First-principles data

compound & case & theory & remark & result \\
\hline
otherwise adsorbate-free InP(110) surface & reaction AsH2C(CH3)3(g) + CH3* → AsHC(CH3)3* + CH4(g) (exchange with a surface group; the molecule's H atom bonds to the surface group's C atom, and the rest of the molecule stays on the surface) at a surface In atom, a neighbouring P bears H, 1.47 nm² cell & transition-state theory on ωB97M-V//r2SCAN+rVV10 & not checked against measurements & log k (base 10, s⁻¹) referenced to the adsorbed state, T = 400 °C 2.8; log k (base 10, s⁻¹) referenced to the adsorbed state, T = 550 °C 4.5; log k (base 10, s⁻¹) referenced to the adsorbed state, T = 700 °C 5.7 \\
V_O–NH complex near the a-SiO$_{2}$/β-Ga$_{2}$O$_{3}$(-201) interface & 1.0 Å into the β-Ga2O3 from interface 1 & DFT-HSE06 & one site in one model; the passivant doesn't stay bonded at the defect & net spin polarization N↑ − N↓ in charge state +3 1 Bohr magnetons; maximum on-site spin moment from Hirshfeld partitioning, on N, charge state +3 0.55 Bohr magnetons \\